DFT results

We ran harmonic transition-state theory on RPBE//rev-vdW-DF2 on the surface reaction AlH(CH3)2(ads) → Al(CH3)2(ads) + H(ads) on Al/Ni-terminated NiAl(110) initially covered with PF3 at 3.2 per nm² (0.94 nm² surface supercell) and found that its log10(kf/s⁻¹) at 200 °C is 13.0, its log10(kf/s⁻¹) at 300 °C is 13.1, its log10(kf/s⁻¹) at 400 °C is 13.1, its log₁₀(k_−1/s⁻¹), reverse step, per site with θ = 1 for each reacting adsorbate, T = 300 °C is 11.1 and its log10 γ (reaction probability per gas-phase collision with the surface, no blocking by the layer, 300 °C) is -2.1.
We ran r²SCAN on an O atom (bonded to 2 Ga; 2.78 Å from the defect) at interstitial H (charge -1; as H on metal; nearest metals Ga at 1.6 Å, Ga at 2.0 Å, Ga at 3.1 Å, Ga at 3.6 Å and Ga at 3.6 Å) in Ga2O3 in the amorphous phase (remark: not checked against measurements; a learned potential made the glass; usually not the lowest form at this charge; without the cell's charged background, about 0.2 eV higher per unit of positive charge; with the core hole its sign may differ) and found that its initial-state chemical shift of the O 1s binding energy from its mean in the defect-free film is -0.73 eV and its initial-state O 1s core-level binding energy shift relative to the same atom in the defect-free structure is 0.02 eV.
When a Sb atom (in ClHOSb; bonded to O and Cl, and to O of the surface) of the adsorbed product of the step O-SbCl2* + H2O → O-SbCl(OH)* + HCl (earlier: SbCl3 binds at O-H and loses Cl as HCl) on α-cristobalite SiO2(101) with 4.9 Q³ silanols/nm² (surface coverage 0.61 nm⁻²) is calculated with r2SCAN+rVV10 (remark: the product may have lower forms), the d(Sb–O) is 1.97 Å, the d(Sb–Cl) is 2.35 Å, the d(Sb–O_surf) is 1.94 Å and the vertical distance above the highest heavy atom of the adsorbate-free surface is 1.4 Å.
When N_O in amorphous In-Ga-Zn-O (In:Ga:Zn = 1:2:1) (O site, d(O–Ga) = 1.82, 1.87 Å and d(O–In) = 2.08 Å in the pristine structure, EF = E_CBM, chemical potentials from ½N2 and ½O2) is calculated with r²SCAN (remark: a learned potential made the glass; not checked against measurements, and a related check on crystals missed; one site in one model; includes a lasting rearrangement of the glass), the E_form, charge state +1 is 5.73 eV.
We ran r2SCAN with half a core hole on a random O atom in reduced-density amorphous InGaZnO4 (ρ = 5.53 g cm⁻³) (pristine) (remark: such values missed their lab check; a learned potential made the glass) and found that its centroid of the O K-edge X-ray absorption spectrum between 528 and 548 eV, broadened by 1 eV, aligned to the experimental peak of ZnO and averaged over the 4 sites where O is coordinated by 4 In is 538.51 eV, its site-averaged O K-edge NEXAFS centroid for the 6 atoms with a first coordination shell of 1 In and 2 Ga (528–548 eV window, 1 eV broadening, calibrated to the experimental peak position of ZnO) is 539.13 eV, its mean O K-edge centroid energy for O bonded to 1 In, 1 Ga and 1 Zn (10 sites, 528–548 eV window, 1 eV broadening, calibrated against the experimental ZnO peak) is 538.85 eV and its mean O K-edge centroid energy for O bonded to 1 In, 1 Ga and 2 Zn (4 sites, 528–548 eV window, 1 eV broadening, calibrated against the experimental ZnO peak) is 539.00 eV.
When initially bare c-TaN(100), with 2.6 N per nm² each exchanged for 2 O (surface unit cell of 0.77 nm²) is calculated with rev-vdW-DF2//r2SCAN+rVV10 (remark: a rebuilt layer, which a real surface needn't reach; r2SCAN+rVV10's magnetism here may be an artefact; the starting surface has a lower form), the WF is 4.68 eV and the Φ(modified) − Φ(unmodified) is 1.16 eV.
When an O atom (neighbours Ga at 1.93 Å (which has 4 O), Zn at 1.99 Å (4 O), Zn at 2.06 Å (5 O), Zn at 2.16 Å (4 O)) in amorphous Ga-Zn oxide (Ga:Zn = 1:5) (defect-free, quenched sample 6, 1 eV broadening, energy scale calibrated to ZnO's measured peak) is calculated with r2SCAN with a full core hole (remark: such values missed their lab check; a learned potential made the glass), the O K-edge absorption onset at a cross section of 0.25 Mb is 532.42 eV, the O K-edge XAS centroid (528–548 eV) is 538.40 eV and the energy of the absorption maximum in the single-peaked O K-edge spectrum is 534.6 eV.
When the gas-phase formation of SnCl3F and SiClF3 from SnCl4 and SiF4 via ligand exchange is calculated with PW6B95-D3(BJ)//ωB97X-D3(BJ) (remark: not checked against measurements), the H(TS) − H(separated reactants) at 298 K on the singlet (S = 0) surface is 119.4 kJ mol⁻¹.
When a neutral P atom on N's site in clean AlN(0001)-(2×2) surface with Al adatoms (1.00 nm² surface cell) is calculated with r2SCAN+rVV10 (remark: includes a rearrangement of the surface), the Hirshfeld charge of the P atom (in the fourth atomic layer) is -0.18 e.
We ran HSE06 on r2SCAN geometries on an In atom (bonded to 5 O; 3.43 Å from the defect) at an O vacancy holding one H (charge +1; as H on metal; the missing O was bonded to 3 In; nearest metals In at 2.0 Å, In at 2.3 Å, In at 3.4 Å, In at 3.6 Å and In at 3.8 Å) in indium zinc oxide (amorphous, 2 In per 1 Zn) (remark: such values missed their lab check, which had only other elements; a learned potential made the glass) and found that its ¹¹⁵In C_Q is 126 MHz.
We ran r2SCAN+rVV10 on r2SCAN geometries on an extra Pb atom in organosilicate glass (SiCOH) with CH2 as a quarter of its bridges (charge 0, mean over cells' lowest sites) (remark: not checked against measurements; the glass is a bond-switching model) and found that its incorporation energy with respect to bulk Pb is 1.88 eV and its insertion energy relative to an isolated Pb atom is -1.22 eV.
When a strontium-for-gallium substitution in wurtzite GaN (charge 0, spin 1/2, about Cs symmetry, nucleus: Sr with 5 N at 2.31 to 3.05 Å, part of the defect, 2.32 Å from the atom with the most spin) is calculated with r2SCAN on HSE06 geometries (remark: the isotropic part lacks core polarization), the isotropic hyperfine interaction constant A_iso for ⁸⁷Sr is 1.91 MHz and the axial hyperfine constant b(⁸⁷Sr) (with A∥ = a + 2b) is -13.5 MHz.